compound & space group & theory & remark & result \\
\hline
ZrSe2 on PtSTe & - & r2SCAN+rVV10 with HSE06 band edges & unreliable, as it has next to no gap; this method failed a lab check: barrier for holes & valence band offset (PtSTe relative to ZrSe$_{2}$) 0.801 eV \\
BaO-terminated BaZrO$_{3}$(001)–Pd(111) interface & - & r2SCAN+rVV10 with HSE06 band edges & - & Schottky barrier Φ$_{n}$ 2.60 eV \\
I$\bar{4}$2d AgGaS$_{2}$(101)/F$\bar{4}$3m InP(110) interface, fit 2 & - & r2SCAN+rVV10 & - & interfacial work of separation 0.936 J/m^2; minimum atom–atom distance between film and substrate 2.36 Å; interface dipole 0.344 eV \\
film of Pmmn Cu$_{3}$Ge(001) on P6$_{3}$mc GaN(10$\bar{1}$0) & - & r2SCAN+rVV10 with HSE06 band edges & this method failed a lab check: a barrier's change between two metals on one substrate & Schottky barrier Φ$_{n}$ 1.47 eV; Schottky barrier Φ$_{p}$ 1.72 eV \\
I4/mmm BaO$_{2}$(001)/Cmc2$_{1}$ ZrGeTe$_{4}$(010) heterojunction & - & r2SCAN+rVV10 with HSE06 band edges & - & valence band offset (BaO$_{2}$ relative to ZrGeTe$_{4}$) -1.15 eV; conduction band offset (BaO$_{2}$ relative to ZrGeTe$_{4}$) 2.07 eV \\
R-3m CuInO2(11-20) on Pm-3m PbTiO3(110), fit 2 & - & r2SCAN+rVV10 with HSE06 band edges & - & valence band offset (CuInO$_{2}$ relative to PbTiO$_{3}$) 0.899 eV; conduction band offset (CuInO$_{2}$ relative to PbTiO$_{3}$) -0.121 eV \\
Ta$_{5}$Sb$_{4}$ & I4/m, tetragonal & r²SCAN & - & density 12.18 g/cm3; decomposition energy (negative if stable) -36 meV per atom; cohesive energy of the solid 5.76 eV per atom; N(E$_{F}$) 0.40 per eV per atom \\
a-SiO$_{2}$/a-HfO$_{2}$ interface with Yb–Sr oxide interlayer (cation ratio 75:25) & - & r²SCAN & a learned potential made the glass & extra thickness 2.51 Å; ΔE per cation vs. crystalline oxide -0.170 eV \\
Fm$\bar{3}$m CaO(100)/F$\bar{4}$3m ZnTe(110) heterojunction & - & r2SCAN+rVV10 with HSE06 band edges & - & valence band offset (CaO relative to ZnTe) -1.79 eV; conduction band offset (CaO relative to ZnTe) 1.49 eV \\
Ga$_{3}$O$_{3}$(PO$_{4}$) & R3m, rhombohedral & an estimate of the branch point (r2SCAN) & - & branch-point energy relative to the valence band maximum 3.64 eV \\
ordered In$_{0.25}$Al$_{0.75}$P & P$\bar{4}$3m, cubic & r2SCAN+rVV10 & - & elastic shear modulus 46 GPa; E 116 GPa \\
P4/nmm LaSF(001)/P$\bar{3}$m1 CaI$_{2}$(0001) heterojunction & - & r2SCAN+rVV10 with HSE06 band edges & - & valence band offset (LaSF relative to CaI$_{2}$) 0.126 eV; conduction band offset (LaSF relative to CaI$_{2}$) -1.80 eV \\